{"compound": "B1 HfC", "method": "r²SCAN", "ν_VRH": 0.189, "isotropic aggregate VP [km/s]": 6.388, "polycrystalline shear wave velocity [km/s]": 3.958, "Debye temperature derived from elastic moduli [K]": 560.7, "expt.": "Poisson's ratio 0.18 (cubic), Debye temperature 549 K (calorimetric, per gram-atom basis, average or preferred value, low-temperature heat capacity)"}
{"compound": "trigonal PdAg₃Au₃In₅", "space_group": "#156", "method": "HSEsol", "theoretical VBM–CBM gap [eV]": 0.00}
{"compound": "orthorhombic MgSn₂Bi₂", "space_group": "#36", "method": "WC", "mean density of states in a window of roughly ±0.2 eV centred on EF [states/eV per atom]": 0.420}
{"compound": "Cu4FeSi2S7", "space_group": "C2", "method": "TASK", "remark": "not the ground state", "maximum spin magnetic moment on a single atom [μB]": 3.511}
{"compound": "monoclinic HfZrAg₈", "space_group": "#12", "method": "PET-MAD-S 1.6 (machine-learned potential)", "remark": "without LO-TO splitting", "maximum zone-center phonon frequency (no LO-TO splitting) [cm^-1]": 194}
{"compound": "tetragonal La₂FeGaC", "space_group": "#123", "method": "HISS", "magnetic moment [μB per atom]": 0.51}
{"compound": "double perovskite Sr₂AlTaO₆", "space_group": "#225", "system": "+1% (110) biaxial strain", "method": "HSE", "theoretical Eg (direct) [eV]": 4.699, "median energy of optical transitions [eV]": 10.52}
{"compound": "ludlockite PbFe₄As₁₀O₂₂", "system": "-0.5% (001) biaxial strain", "method": "rVV10", "remark": "not the ground state", "maximum spin magnetic moment on a single atom [μB]": 3.921, "energy relative to the unstrained structure [meV atom⁻¹]": 0.159, "half-trace of the in-plane stress tensor (compression negative) [GPa]": -0.316}
{"compound": "rhombohedral Nb₂Hf₂C₃", "space_group": "#160", "system": "using the Cr₂Hf₂C₃ cell parameters", "method": "GGA-PBEsol", "mean density of states in a window of roughly ±0.2 eV centred on EF [states/eV per atom]": 0.413}
{"compound": "monoclinic ZrTeSe₄", "space_group": "#12", "system": "+3% (100) biaxial strain", "method": "DFT-LDA", "energy relative to the unstrained structure [meV atom⁻¹]": 15.47, "half-trace of the in-plane stress tensor (compression negative) [GPa]": 3.100}
{"compound": "tetragonal LaNiBi₂", "space_group": "#129", "system": "using the LaNiSb₂ cell parameters", "method": "GGA-PBEsol", "mean density of states in a window of roughly ±0.2 eV centred on EF [states/eV per atom]": 0.676}
{"compound": "orthorhombic MoCu₃", "space_group": "#47", "method": "mBEEF", "mean density of states in a window of roughly ±0.2 eV centred on EF [states/eV per atom]": 0.551, "average electron speed at the Fermi level [10⁵ m/s]": 4.142}
{"compound": "Sr4Li3AgTe4F4", "space_group": "I-42m", "system": "-1% uniaxial strain along [110]", "method": "MACE-MPA-0 (machine-learned potential)", "energy relative to the unstrained structure [meV atom⁻¹]": 0.498, "uniaxial stress (tension positive) [GPa]": -0.705}
{"compound": "chalcopyrite CuAlS₂", "method": "HSE", "lattice constant a [angstrom]": 5.330, "c-axis lattice parameter [angstrom]": 10.46, "theoretical density [g/cc]": 3.458, "average nearest-neighbour interatomic distance [angstrom]": 2.276, "minimum first-shell coordination distance d_min of S [angstrom]": 2.258, "d_max from S to its first coordination shell [angstrom]": 2.330, "expt.": "a = 5.323, c = 10.44 Å (chalcopyrite, 298 K), density 3.47 g/cm³ (chalcopyrite)"}
{"compound": "rhombohedral InGa₄Al₂N₇", "space_group": "#160", "method": "MACE-MPA-0 (machine-learned potential)", "lowest optical-branch frequency at the BZ center (negative for an imaginary mode) [cm^-1]": 59.72}
{"compound": "monoclinic C₁₄H₁₈Ag₂Cl₄N₂", "space_group": "#12", "system": "-3% (001) biaxial strain", "method": "rVV10", "theoretical VBM–CBM gap [eV]": 0.20}
{"compound": "monoclinic Sr₂HgPBi", "space_group": "#11", "method": "HISS", "theoretical Eg (direct) [eV]": 0.378, "directional harmonic mean hole mass ⟨1/mh*⟩⁻¹ [m_e]": 0.066}
{"compound": "trigonal Ba₃OsSb₂O₆", "space_group": "#164", "method": "r²SCAN", "volume [Å^3/atom]": 17.0}
{"compound": "Tl2WBr6", "space_group": "Fm-3m", "system": "-2% biaxial strain in the (111) plane", "method": "HSE", "remark": "doubtful: the cell isn't fully relaxed", "mean density of states in a window of roughly ±0.2 eV centred on EF [states/eV per atom]": 1.030, "energy relative to the unstrained structure [meV atom⁻¹]": 5.181, "half-trace of the in-plane stress tensor (compression negative) [GPa]": -0.460}
{"compound": "tetragonal Ti₄NbCo₅", "space_group": "#123", "system": "external pressure of 4 GPa", "method": "GGA-PBEsol", "lattice constant a [angstrom]": 2.865, "c-axis lattice parameter [angstrom]": 15.27, "theoretical density [g/cc]": 7.668, "average nearest-neighbour interatomic distance [angstrom]": 2.503, "minimum first-shell coordination distance d_min of Ti [angstrom]": 2.435, "d_max from Ti to its first coordination shell [angstrom]": 2.996}
{"compound": "MgPt8", "space_group": "I4/mmm", "method": "LAK", "remark": "doubtful: it includes the strain energy of another functional's geometry", "formation energy [eV per atom]": -0.28}
{"compound": "Co5PdFe2", "space_group": "R3m", "method": "SevenNet-l3i5 (machine-learned potential)", "lowest optical-branch frequency at the BZ center (negative for an imaginary mode) [cm^-1]": 38.08}
{"compound": "tetragonal HfZrTi₂Pd₄Cu₄Al₄", "space_group": "#121", "method": "GGA-PBEsol", "theoretical VBM–CBM gap [eV]": 0.00}
{"compound": "B5AlN4P2", "space_group": "R3", "system": "+1% biaxial strain in the (0001) plane", "method": "AM05", "theoretical VBM–CBM gap [eV]": 2.28}
{"compound": "NiPd8In5", "space_group": "Amm2", "system": "on the lattice of NiAg8In5", "method": "GGA-PBEsol", "mean density of states in a window of roughly ±0.4 eV centred on EF [states/eV per atom]": 0.597}
{"compound": "monoclinic Sr₃TeS₆", "space_group": "#12", "method": "GGA-PBEsol", "formation energy [eV per atom]": -1.08}
{"compound": "monoclinic Zn₂HgN₆F₆", "space_group": "#12", "method": "DD-RSH-CAM", "theoretical Eg (direct) [eV]": 9.343}
{"compound": "triclinic C₁₈H₁₂N₄", "space_group": "#2", "system": "external pressure of 2 GPa", "method": "HSE06+D3", "remark": "doubtful", "directional harmonic mean hole mass ⟨1/mh*⟩⁻¹ [m_e]": 0.607}
{"compound": "B20 PtAl", "space_group": "P213", "system": "-0.8% uniaxial strain along [001]", "method": "GGA-PBEsol", "volume [Å^3/atom]": 14.4}
{"compound": "tetragonal Ba₂CaNAs", "space_group": "#123", "method": "PET-OMat-S (machine-learned potential)", "volume [Å^3/atom]": 29.4}
{"compound": "tetragonal ZrWCoSi₂", "space_group": "#119", "system": "+3% (001) biaxial strain", "method": "DFT-LDA", "magnetic moment [μB per atom]": 0.13}
{"compound": "trigonal TaNb₃C₂N₂", "space_group": "#156", "method": "MACE-MPA-0 (machine-learned potential)", "volume [Å^3/atom]": 11.3}